Within strained cells' stresses (r2SCAN), Pt1 Si1 Ti1 [F-43m] (temperature: 300, bands: hse06, carriers: holes, doping: 19) is found to have a longitudinal modulus, as AMSET was given it of 283 GPa.
Rb1 Rh5 S8 [C2/m] (temperature: 600, bands: hse06, carriers: holes, doping: 19) was studied in strained cells' stresses (r2SCAN), where its longitudinal modulus, as AMSET was given it equals 125 GPa.
Cu2CdSiTe4 [I-4] (temperature: 600, bands: hse06, carriers: electrons, doping: 19) was studied in strained cells' stresses (r2SCAN), where its longitudinal modulus, as AMSET was given it equals 84 GPa.
AlGeO2N [Cc] (temperature: 300, bands: hse06, carriers: electrons, doping: 19) was studied in strained cells' stresses (r2SCAN), where its longitudinal modulus, as AMSET was given it equals 365 GPa.
Cd1 O4 Sb2 [P4$_{2}$/mbc] (temperature: 900, carriers: holes, doping: 19) was studied in r²SCAN, where its longitudinal modulus, as AMSET was given it equals 59 GPa.
LaBi3Te6 [C2/m] (temperature: 900, bands: hse06, carriers: electrons, doping: 19) was studied in strained cells' stresses (r2SCAN), where its longitudinal modulus, as AMSET was given it equals 47 GPa.
Bi1 Ga3 In1 K1 Na3 Sb15 [Pm] (temperature: 600, bands: hse06, carriers: electrons, doping: 19) was studied in strained cells' stresses (r2SCAN+rVV10), where its longitudinal modulus, as AMSET was given it equals 46 GPa.
Ge1 Te3 Tl2 [P2$_{1}$/c] (temperature: 600, bands: hse06, carriers: holes, doping: 19) was studied in strained cells' stresses (r2SCAN+rVV10), where its longitudinal modulus, as AMSET was given it equals 36 GPa.
Within strained cells' stresses (r2SCAN+rVV10), γ′-V2O5 [Pnma] (temperature: 900, bands: hse06, carriers: electrons, doping: 19) is found to have a longitudinal modulus, as AMSET was given it of 70 GPa.
KSnSb [R3m] (temperature: 600, bands: hse06, carriers: electrons, doping: 19) was studied in strained cells' stresses (r2SCAN), where its longitudinal modulus, as AMSET was given it equals 45 GPa.
S1 Te7 [P3$_{2}$21] (temperature: 600, bands: hse06, carriers: electrons, doping: 19) was studied in strained cells' stresses (r2SCAN+rVV10), where its longitudinal modulus, as AMSET was given it equals 38 GPa.
Cd3 Mg1 Te8 [R-3] (temperature: 900, bands: hse06, carriers: electrons, doping: 19) was studied in strained cells' stresses (r2SCAN+rVV10), where its longitudinal modulus, as AMSET was given it equals 73 GPa.
Within strained cells' stresses (r2SCAN), CuHgZnGaTe4 [I-4] (temperature: 600, bands: hse06, carriers: holes, doping: 19) is found to have a longitudinal modulus, as AMSET was given it of 79 GPa.
Ba1 Hf1 Te3 [Pnma] (temperature: 600, bands: hse06, carriers: electrons, doping: 19) was studied in strained cells' stresses (r2SCAN+rVV10), where its longitudinal modulus, as AMSET was given it equals 83 GPa.
Cd2 S1 Se3 [Pc] was studied in strained cells' stresses (r2SCAN+rVV10), where its longitudinal modulus, as AMSET was given it equals 94 GPa.
Within strained cells' stresses (r2SCAN+rVV10), BaLaThCu3Sb4 [P1] is found to have a longitudinal modulus, as AMSET was given it of 136 GPa.
Ag1 Cu3 O2 [Cmce] (temperature: 600, bands: hse06, carriers: holes, doping: 19) was studied in strained cells' stresses (r2SCAN+U), where its longitudinal modulus, as AMSET was given it equals 100 GPa.
Within strained cells' stresses (r2SCAN+rVV10), Au2SbAsTe2 [Cc] (temperature: 600, bands: hse06, carriers: electrons, doping: 19) is found to have a longitudinal modulus, as AMSET was given it of 68 GPa.
HgTe3 [C2] (temperature: 300, bands: hse06, carriers: electrons, doping: 19) was studied in strained cells' stresses (r2SCAN+rVV10), where its longitudinal modulus, as AMSET was given it equals 45 GPa.
Within strained cells' stresses (r2SCAN+rVV10), Mo1 Te12 W5 [P-62m] (temperature: 900, bands: hse06, carriers: electrons, doping: 19) is found to have a longitudinal modulus, as AMSET was given it of 83 GPa.
Cd2Sn3O8 [C2/m] (temperature: 900, bands: hse06, carriers: electrons, doping: 19) was studied in strained cells' stresses (r2SCAN), where its longitudinal modulus, as AMSET was given it equals 165 GPa.
Au2 Cu1 Ta1 Te4 [P3$_{1}$] was studied in strained cells' stresses (r2SCAN), where its longitudinal modulus, as AMSET was given it equals 56 GPa.
Within strained cells' stresses (r2SCAN+rVV10), Cd7 Hg1 Te8 [F-43m] is found to have a longitudinal modulus, as AMSET was given it of 61 GPa.
SnGeO4 [P2/c] (temperature: 300, bands: hse06, carriers: electrons, doping: 19) was studied in strained cells' stresses (r2SCAN), where its longitudinal modulus, as AMSET was given it equals 378 GPa.